Calculations on the aqueous cleavage of the Si-N bond of SiCl(OH)2-NHSiH3 (a cluster model of nitride with leftover Cl) by HF (3 further explicit waters, etchant at 1 mol/L, associative path) with LC-ωPBE-D3(BJ)/SMD//B3LYP-D4 (remark: this method missed its lab check; the change with temperature is unreliable; ωB97M-V's Si-N barriers are far below those from measured etch rates) yield a log10 of the Eyring rate per bond in s⁻¹ (80 °C, 1 mol/L of etchant) of 4.8.
Calculations on acid hydrolysis of the Ta–O bond in the Ta2O5 cluster model TaO(OH)2-OTaO(OH)2 by aqueous H3O⁺ (1 further explicit water, etchant at 1 mol/L, hydrolysis) with PBE0-D3(BJ)/SMD//B3LYP-D4 (remark: this method missed its lab check; the change with temperature is unreliable; rough, as its top isn't a saddle; the metal has fewer neighbors than in many solids, so may react far more easily than its film; the metal may hold too few waters; with so few waters the separated reactants lie too high, so the etchant seems too reactive; ωB97M-V's barriers on metals are below measured ones; forms with a further bridge, which can be much lower, were left out) yield a log10 of the Eyring rate per bond in s⁻¹ (80 °C, 1 mol/L of etchant) of 5.8 and a log10 of the Eyring rate per bond in s⁻¹ (160 °C, 1 mol/L of etchant) of 6.9.
With LC-ωPBE-D3(BJ)/SMD//B3LYP-D4, we obtain for the aqueous oxidation of the Si-C bond of Si(OSiH3)3-CH3 (a cluster model of a low-k organosilicate) by H2SO5 (3 further explicit waters, etchant at 1 mol/L, its parts already together, multistep oxidation) (remark: this method missed its lab check; the change with temperature is unreliable) a log10 of the Eyring rate per bond in s⁻¹ (80 °C, 1 mol/L of preassociated etchant) of -17.2 and a log10 of the Eyring rate per bond in s⁻¹ (130 °C, 1 mol/L of preassociated etchant) of -14.8.
With ωB97M-V/C-PCM//B3LYP-D4, we obtain for the aqueous cleavage of the Zr-N bond of Zr(OH)3-NH2 (a cluster model of the oxidised surface of a nitride of Zr) by HF with H3O⁺ (3 further explicit waters, etchant at 1 mol/L, its parts already together, a path on which the metal first binds the new group) (remark: this method missed its lab check; the change with temperature is unreliable; the metal has fewer neighbors than in many solids, so may react far more easily than its film; the metal may hold too few waters; ωB97M-V's barriers on metals are below measured ones) a log10 of the Eyring rate per bond in s⁻¹ (80 °C, 1 mol/L of preassociated etchant) of 4.8.
With ωB97M-V/C-PCM//B3LYP-D4, we obtain for the cleavage of the Si–O bond by aqueous OH⁻ in the Si(OSiH3)(OH)2-OSiH3 cluster model of SiO2 (3 further explicit waters, etchant at 1 mol/L, associative path) (remark: this method missed its lab check; the change with temperature is unreliable) a log10 of the Eyring rate per bond in s⁻¹ (80 °C, 1 mol/L of etchant) of 5.0.
Calculations on the aqueous cleavage of the Si-F bond of Si(OH)3-F by water (helped by F⁻) (3 further explicit waters, etchant at 1 mol/L, associative path) with PBE0-D3(BJ)/SMD//B3LYP-D4 (remark: this method missed its lab check; the change with temperature is unreliable) yield a log10 of the Eyring rate per bond in s⁻¹ (80 °C, 1 mol/L of etchant) of 3.1.
With ωB97M-V/C-PCM//B3LYP-D4, we obtain for the aqueous oxidation of the Si-Si bond of Si(SiH3)F2-SiH3 (a cluster model of silicon) by H2O2 with F⁻ (3 further explicit waters, etchant at 1 mol/L, its parts already together, multistep oxidation) (remark: this method missed its lab check; the change with temperature is unreliable) a log10 of the Eyring rate per bond in s⁻¹ (80 °C, 1 mol/L of preassociated etchant) of 5.4.
With ωB97M-V/C-PCM//B3LYP-D4, we obtain for the silicon nitride wet-etch step in which aqueous H3O⁺ breaks the Si-N bond of the model cluster Si(OH)3-NH2 by acid hydrolysis (1 further explicit water, etchant at 1 mol/L, associative path) (remark: this method missed its lab check; the change with temperature is unreliable; with so few waters the separated reactants lie too high, so the etchant seems too reactive; ωB97M-V's Si-N barriers are far below those from measured etch rates) a log10 of the Eyring rate per bond in s⁻¹ (80 °C, 1 mol/L of etchant) of 6.3 and a log10 of the Eyring rate per bond in s⁻¹ (160 °C, 1 mol/L of etchant) of 7.6.
Calculations on the aqueous cleavage of the Hf-O bond of Hf(OH)3-OAl(OH)2(H2O) (a cluster model of doped or mixed HfO2) by H2O2 (keeping its O-O bond) (3 further explicit waters, etchant at 1 mol/L, a path on which the metal first binds the new group) with LC-ωPBE-D3(BJ)/SMD//B3LYP-D4 (remark: this method missed its lab check; the change with temperature is unreliable; the metal has fewer neighbors than in many solids, so may react far more easily than its film; the metal may hold too few waters; ωB97M-V's barriers on metals are below measured ones; forms with a further bridge, which can be much lower, were left out) yield a log10 of the Eyring rate per bond in s⁻¹ (80 °C, 1 mol/L of etchant) of 5.3.
Calculations on the aqueous cleavage of the Zr-O bond of Zr(OH)3-OSi(OH)3 (a cluster model of a silicate of Zr) by H3PO4 (3 further explicit waters, etchant at 1 mol/L, a path on which the metal first binds the new group) with LC-ωPBE-D3(BJ)/SMD//B3LYP-D4 (remark: this method missed its lab check; the change with temperature is unreliable; the metal has fewer neighbors than in many solids, so may react far more easily than its film; the metal may hold too few waters; ωB97M-V's barriers on metals are below measured ones; forms with a further bridge, which can be much lower, were left out) yield a log10 of the Eyring rate per bond in s⁻¹ (80 °C, 1 mol/L of etchant) of 5.0 and a log10 of the Eyring rate per bond in s⁻¹ (160 °C, 1 mol/L of etchant) of 6.4.
Calculations on the wet-etch step in which HCl in water breaks the Al-O bond of the Al2O3 cluster model Al(OH)F(H2O)-OAl(OH)2(H2O) (3 further explicit waters, etchant at 1 mol/L, its parts already together, a path on which the metal first binds the new group) with PBE0-D3(BJ)/SMD//B3LYP-D4 (remark: this method missed its lab check; the change with temperature is unreliable; the metal has fewer neighbors than in many solids, so may react far more easily than its film; the metal may hold too few waters; ωB97M-V's barriers on metals are below measured ones; forms with a further bridge, which can be much lower, were left out) yield a log10 of the Eyring rate per bond in s⁻¹ (80 °C, 1 mol/L of preassociated etchant) of 2.4.
With PBE0-D3(BJ)/SMD//B3LYP-D4, we obtain for acid hydrolysis of the Sn–N bond by aqueous H3O⁺ in the Sn(OH)3-NHSn(OH)3 cluster model of an oxidized tin nitride surface (3 further explicit waters, etchant at 1 mol/L, hydrolysis) (remark: this method missed its lab check; the change with temperature is unreliable; rough, as its top isn't a saddle; the metal has fewer neighbors than in many solids, so may react far more easily than its film; the metal may hold too few waters; ωB97M-V's barriers on metals are below measured ones; forms with a further bridge, which can be much lower, were left out) a log10 of the Eyring rate per bond in s⁻¹ (80 °C, 1 mol/L of etchant) of 5.1 and a log10 of the Eyring rate per bond in s⁻¹ (160 °C, 1 mol/L of etchant) of 6.7.
With r2SCAN-D4/SMD//B3LYP-D4, we obtain for the Si(NH2)2(OH)-NHSiH3 + N(CH3)4⁺/OH⁻ reaction in water (Si–N cleavage, silicon nitride cluster model) (3 further explicit waters, etchant at 1 mol/L, its parts already together, associative path) (remark: this method missed its lab check; the change with temperature is unreliable; ωB97M-V's Si-N barriers are far below those from measured etch rates) a log10 of the Eyring rate per bond in s⁻¹ (80 °C, 1 mol/L of preassociated etchant) of 3.5.
Calculations on the aqueous cleavage of the Si-O bond of Si(OH)3-OSi(OH)3 (a cluster model of SiO2) by F⁻ (2 further explicit waters, etchant at 1 mol/L, associative path) with ωB97M-V/C-PCM//B3LYP-D4 (remark: this method missed its lab check; the change with temperature is unreliable) yield a log10 of the Eyring rate per bond in s⁻¹ (80 °C, 1 mol/L of etchant) of 4.5.
With ωB97M-V/C-PCM//B3LYP-D4, we obtain for the Ge-H oxidation step for SiGe in aqueous PAA (peracetic acid) modeled with the Ge(GeH3)2(SiH3)-H cluster (3 further explicit waters, etchant at 1 mol/L, one-step oxidation) (remark: this method missed its lab check; the change with temperature is unreliable; B3LYP-D4 and ωB97M-V disagree, so the saddle may be misplaced; probably too high, as this functional overestimates saddles with a long O-O bond; ωB97M-V's barriers for Ge and SiGe are far above those from measured etch rates) a log10 of the Eyring rate per bond in s⁻¹ (80 °C, 1 mol/L of etchant) of -9.3.
With r2SCAN-D4/SMD//B3LYP-D4, we obtain for acid hydrolysis of the Si–Ge bond in the SiGe cluster model Si(GeH3)(OH)2-GeH3 by aqueous H3O⁺ (3 further explicit waters, etchant at 1 mol/L, direct path with no adduct) (remark: this method missed its lab check; the change with temperature is unreliable; probably too high, as the hydronium must stay beside the bond; ωB97M-V's barriers for Ge and SiGe are far above those from measured etch rates) a log10 of the Eyring rate per bond in s⁻¹ (80 °C, 1 mol/L of etchant) of -6.3 and a log10 of the Eyring rate per bond in s⁻¹ (160 °C, 1 mol/L of etchant) of -4.9.